DFT results

Task: estimate the r²SCAN+rVV10 result for Sb$_3$Te$_2$S$_2$ in C2/m.
Answer: V/N 29.4 Å3/atom

Task: estimate the DFT (r2SCAN) result for Ru2HfIn in Fm-3m.
Answer: V/N 16.6 Å3/atom

Q: What does DFT (r2SCAN) give for Sc2CoSi2 in C2/m?
A: The V/N is 16.1 Å3/atom.

Q: What does r²SCAN+rVV10 give for Rb$_2$PbTe$_2$ in P2$_1$/c?
A: The V/N is 45.0 Å3/atom.

Q: What does DFT (r2SCAN) give for Mg$_3$TiPd$_2$ in Fd$\bar{3}$m?
A: The V/N is 17.9 Å3/atom.

Task: estimate the DFT (r2SCAN) result for LiMg$_4$Fe$_2$H$_{13}$ in P6$_3$/mmc.
Answer: V/N 7.8 Å3/atom

Q: What does DFT (r2SCAN) give for Sc2CSe in P63/mmc?
A: The V/N is 16.4 Å3/atom.

Q: What does r²SCAN+rVV10 give for SrBi$_2$Cu$_2$O$_4$Se$_2$ in I4/mmm?
A: The V/N is 17.9 Å3/atom.

Q: What does r²SCAN+U give for CuZnIrO$_4$ in Imma?
A: The V/N is 11.1 Å3/atom.

Task: estimate the DFT (r2SCAN) result for NaAsTeO$_5$ in P$\bar{1}$.
Answer: V/N 14.4 Å3/atom

Q: What does r²SCAN+U+rVV10 give for RbVBr$_5$ in Imm2?
A: The V/N is 39.7 Å3/atom.

Task: estimate the r²SCAN+rVV10 result for Y$_5$SiBi$_4$ in I4/m.
Answer: V/N 29.9 Å3/atom

Task: estimate the r²SCAN+rVV10 result for Bi$_3$InSe$_6$ in Cmc2$_1$.
Answer: V/N 28.5 Å3/atom

Task: estimate the DFT (r2SCAN) result for ScMgZn2 in P63/mmc.
Answer: V/N 18.1 Å3/atom

Q: What does r²SCAN+U give for NiAuF$_6$ in C2/c?
A: The V/N is 12.2 Å3/atom.

Q: What does r²SCAN+rVV10 give for Tl$_3$U$_2$PuTe$_6$ in C2/m?
A: The V/N is 35.5 Å3/atom.

Q: What does DFT (r2SCAN) give for Mg$_2$CuSi in Amm2?
A: The V/N is 16.8 Å3/atom.

Q: What does DFT (r2SCAN) give for Mg$_2$NbRh$_5$B$_2$ in P4/mbm?
A: The V/N is 13.3 Å3/atom.

Q: What does DFT (r2SCAN) give for Fe$_3$Pt$_4$Zn in Pmmm?
A: The V/N is 14.0 Å3/atom.

Q: What does DFT (r2SCAN) give for Nb$_{25}$S$_{48}$ in Cm?
A: The V/N is 20.0 Å3/atom.

Q: What does DFT (r2SCAN) give for La6CoRh in R-3?
A: The V/N is 33.9 Å3/atom.

Task: estimate the DFT (r2SCAN) result for Sr$_2$Pt$_2$Al in Fdd2.
Answer: V/N 24.1 Å3/atom

Task: estimate the r²SCAN+rVV10 result for Y6SiP2Te3 in C2/m.
Answer: V/N 26.2 Å3/atom

Q: What does DFT (r2SCAN) give for Ni$_{12}$Al$_3$Ge in P4/mmm?
A: The V/N is 11.0 Å3/atom.